GGA-PBEsol predicts that Y2Mg3O6 in R3m has a volume of 14 Å³ per atom.
PBEsol+SOC predicts that ordered NaCdGe0.5Sn0.5 in P-6m2 has a volume of 23 Å³ per atom.